DFT results

Calculations on Zn$_4$SiS$_6$ (Cc) with r2SCAN yield a minimum Si–S interatomic distance of 2.09 Å and a minimum Zn–S interatomic distance of 2.34 Å.

Calculations on YTaON$_2$ (P$\bar{1}$) with r2SCAN yield a minimum Ta–N interatomic distance of 1.96 Å, a minimum Ta–O interatomic distance of 2.09 Å, a minimum Y–O interatomic distance of 2.25 Å and a minimum Y–N interatomic distance of 2.32 Å.

With r²SCAN+rVV10, we obtain for C$_9$H$_7$NS$_2$ (P2$_1$/c) a minimum H–N interatomic distance of 1.03 Å, a minimum C–H interatomic distance of 1.08 Å, a minimum C–N interatomic distance of 1.35 Å, a first-neighbor distance r(C–C) of 1.36 Å and a minimum C–S interatomic distance of 1.68 Å.

With r2SCAN, we obtain for NbAsO4 (Pna21) a minimum As–O interatomic distance of 1.77 Å and a minimum Nb–O interatomic distance of 1.84 Å.

With r²SCAN+U, we obtain for UNa₂Cs₃Cl₉ (P-3m1, #164) a minimum Na–Cl interatomic distance of 2.63 Å, a minimum U–Cl interatomic distance of 2.63 Å and a minimum Cs–Cl interatomic distance of 3.46 Å.

Calculations on MgGaAlTe2Se2 (C2) with r²SCAN+rVV10 yield a minimum Al–Se interatomic distance of 2.41 Å, a minimum Ga–Se interatomic distance of 2.44 Å, a minimum Mg–Se interatomic distance of 2.60 Å and a minimum Ga–Te interatomic distance of 2.61 Å.

Calculations on RbCa$_2$NpBr$_8$ (P2/m) with r²SCAN+U yield a minimum Ca–Br interatomic distance of 2.87 Å, a minimum Np–Br interatomic distance of 2.89 Å and a minimum Rb–Br interatomic distance of 3.26 Å.

With r²SCAN+rVV10, we obtain for NpHCl2 (P63/mmc) a minimum Np–H interatomic distance of 2.25 Å and a minimum Np–Cl interatomic distance of 2.87 Å.